First-principles data

Task: estimate the DFT (r2SCAN) result for TaW7 in C2/m (+0.8% uniaxial strain along [100]).
Answer: longest distance from W to its first shell of neighbours 2.783 Å and mean transverse strain -0.237 %

Task: estimate the hybrid DFT (HSE06) result for orthorhombic WSnO$_{4}$ in Pnna.
Answer: longest distance from W to its first shell of neighbours 2.145 Å

Q: What does r2SCAN+rVV10 give for monoclinic WNb$_{3}$S$_{7}$Te in Pm (under biaxial strain of +2.4% in the (001) plane)?
A: The longest distance from W to its first shell of neighbours is 2.445 Å and the strain normal to the (001) plane is -0.756 %.

Task: estimate the r2SCAN+D3(BJ) result for monoclinic ordered W$_{0.75}$Mo$_{0.25}$SeTe in Pm (under biaxial strain of +3% in the (001) plane).
Answer: longest distance from W to its first shell of neighbours 2.982 Å and strain normal to the (001) plane -3.470 %

Q: What does DFT (r2SCAN) give for orthorhombic WRu$_{2}$Pt in Amm2?
A: The longest distance from W to its first shell of neighbours is 2.958 Å.

Q: What does DFT (r2SCAN) give for orthorhombic ordered W$_{0.6}$Mo$_{0.4}$ in Fmmm (under uniaxial strain of -1.5% in the [001] direction)?
A: The longest distance from W to its first shell of neighbours is 2.760 Å and the mean transverse strain is 0.464 %.

Task: estimate the DFT (r2SCAN) result for orthorhombic WMoRuCu in Pmm2 (P = 5 GPa).
Answer: longest distance from W to its first shell of neighbours 2.742 Å and change in volume -1.749 %

Q: What does DFT (r2SCAN) give for orthorhombic WIrO$_{4}$ in Cmmm (under biaxial strain of +0.5% in the (100) plane)?
A: The longest distance from W to its first shell of neighbours is 2.020 Å and the strain normal to the (100) plane is -0.255 %.

Task: estimate the DFT (r2SCAN) result for monoclinic HfTaW$_{2}$C$_{4}$ in C2/m (under biaxial strain of +1.6% in the (001) plane).
Answer: longest distance from W to its first shell of neighbours 2.340 Å and strain normal to the (001) plane -0.894 %

Task: estimate the DFT (r2SCAN) result for Ta3W2Mo in Cmmm.
Answer: longest distance from W to its first shell of neighbours 2.802 Å

Q: What does DFT (r2SCAN) give for WCu5 in Amm2 (-4.5% biaxial strain in the (100) plane)?
A: The longest distance from W to its first shell of neighbours is 2.646 Å and the strain normal to the (100) plane is 3.712 %.

Q: What does r2SCAN+D3(BJ) give for orthorhombic TaW$_{3}$Se$_{8}$ in Pmm2 (under biaxial strain of -0.8% in the (010) plane)?
A: The longest distance from W to its first shell of neighbours is 2.538 Å and the strain normal to the (010) plane is 0.303 %.